First-principles data

- monoclinic hafnium dioxide (P2₁/c, #14), Cᵢ, spin state with total moment 1 μB for defect charge -3 and 0 μB for defect charge -4, metastable form of the defect at charge -3: HISS + one-dimensional multiphonon theory with HSE06 coupling (remark: one charge is never the lowest (negative U); the same atoms are lower as another defect; an unsure charge correction; other routes probably dominate; the repulsion is overstated; depends on where the coupling is taken; such values missed their lab check badly, and real capture can be far faster) σn (direct multiphonon, 300 K, q = -3) 2.7e-22 cm²
- Cu(111) slab with adsorbed atomic Zn: rev-vdW-DF2 (remark: this method missed its lab check) surface binding energy of the adsorbate, Eb (negative if bound) -1.09 eV, formation energy relative to the Zn bulk phase 0.01 eV
- amorphous InGaZnO₄ with a low mass density of 4.75 g cm⁻³, O atom (bonded to 2 In and 1 Zn at 1.99 to 2.08 Å), defect-free, melt-quenched sample 7: LAK on r2SCAN geometries (remark: such values missed their lab check; a learned potential made the glass) ¹⁷O quadrupole coupling constant (C_Q) 4.35 MHz
- silicon, Hf_{Si}, charge q = 0, with off-site relaxation of Hf: PBEsol (partly with r2SCAN force constants) + T-matrix (remark: not checked against measurements; from a small supercell, whose images affect the defect strongly) phonon frequency at the scattering resonance 1.7 THz
- amorphous In-Zn oxide (In:Zn = 1:1), O atom (bonded to 1 In and 3 Zn; 3.56 Å from the defect) at an O vacancy (charge +2; the missing O was bonded to 1 In and 3 Zn; nearest metals Zn at 2.3 Å, Zn at 2.3 Å, Zn at 2.5 Å, In at 2.5 Å and Zn at 3.0 Å): LAK on r2SCAN geometries (remark: such values missed their lab check; a learned potential made the glass) ¹⁷O quadrupole coupling constant (C_Q) 2.21 MHz
- amorphous In-Ga-Zn oxide (In:Ga:Zn = 1:3:2), O vacancy (charge +1; the missing O was bonded to 1 In and 2 Ga; nearest metals Ga at 1.8 Å, Ga at 1.9 Å, In at 2.7 Å, Zn at 3.4 Å and In at 3.5 Å): HSE06 on r2SCAN geometries (remark: not checked against measurements; a learned potential made the glass; this form is never the stable one in HSE06) standard deviation σ of the entire In, Ga and H hyperfine pattern in ESR 46.3 mT, RMS field spread σB of the whole In, Ga and H EPR hyperfine pattern about its center of gravity (largest single-nucleus contribution excluded) 32.4 mT, spin-density participation ratio normalised to a cell of about 170 atoms 0.047
- pristine Ru(0001), MoCl5 adsorbed, surface cell area 1.01 nm²: rev-vdW-DF2//r2SCAN+rVV10 (remark: this method missed its lab check on desorption) molecular adsorption energy (negative if bound) -5.23 eV
- gaseous GaCp, name: (cyclopentadienyl)gallium: ωB97X-D3(BJ) zero-point energy 2.277 eV
- monoclinic ZrO2 (P21/c), As on Zr's site: DD-RSH-CAM (remark: this method missed its lab check) highest stable charge state 1 e, lower limit of the stable charge states -1 e
- LiPd2Sn (Fm-3m): r2SCAN with spin–orbit coupling (remark: not checked against measurements; the phonons aren't converged; the lattice has imaginary phonons at 295 K in one or more functionals) ρλ at constant λ 8.30 ×10⁻¹⁶ Ω m²
- gaseous NbI2, name: niobium diiodide: CCSD(T)//ωB97X-D3(BJ) (remark: not checked against measurements; probably a little low, as the bonds to iodine come out too short) vertical electron affinity EA_v 1.69 eV, E(neutral) − E(anion) at the anion's equilibrium geometry 1.99 eV
- splitting of chemisorbed SiF₃CH₃ into adsorbed SiF₂CH₃ and a fluorine adatom on Si-terminated TaSi₂(101̄2): harmonic transition-state theory on optB88-vdW//rev-vdW-DF2 (remark: the same calculation in rev-vdW-DF2 missed its lab check on barriers) decadic logarithm of the forward rate coefficient in s⁻¹ at 200 °C 2.7, decadic logarithm of the forward rate coefficient in s⁻¹ at 300 °C 4.3, decadic logarithm of the forward rate coefficient in s⁻¹ at 400 °C 5.4, log10(k_rev/s⁻¹) at 300 °C, per site at unit coverages 5.1, base-10 logarithm of the reactive sticking coefficient at 300 °C -7.9